An O atom (of a hydroxyl; neighbours Zn at 1.97 Å (which has 4 O), Zn at 1.99 Å (5 O); H at 0.972 Å; 0.97 Å from the defect) at interstitial H (charge +1; as a hydroxyl; nearest metals Zn at 2.4 Å, Zn at 2.5 Å, In at 2.7 Å, Ga at 2.7 Å and Zn at 2.8 Å) in a-InGaZnO4 model prepared by cooling at 3 K/ps was studied in DFT-r2SCAN (remark: such values missed their lab check; a learned potential made the glass; includes a lasting rearrangement of the glass; the sign means little, as η is near 1), where its quadrupole coupling C_Q of ¹⁷O equals 6.35 MHz and its field-gradient asymmetry η equals 0.98.